Simulation summary

compound; space group; system; theory; remark; defect formation enthalpy ΔHf [eV]
ordered InSe0.75S0.25; -; neutral Se vacancy (VSe) (site 3 of 6) in a sheet, relative to the pure elements, supercell of 32 atoms; PBEsol; -; 2.1
SnPt3SSe7; P3m1; neutral Se vacancy (VSe) (site 5 of 7), relative to the pure elements, supercell of 48 atoms; HSE06+D3(BJ); doubtful: it includes the strain energy of another functional's geometry; 2.8
BaRh2Si9; P-1; neutral Rh vacancy (VRh) (site 2 of 2), relative to the pure elements, supercell of 48 atoms; optB88-vdW; doubtful: it includes the strain energy of another functional's geometry; 4.1
Ga3B2P5; R3m; neutral B vacancy (VB) (site 2 of 2), relative to the pure elements, supercell of 30 atoms; r2SCAN; -; 2.2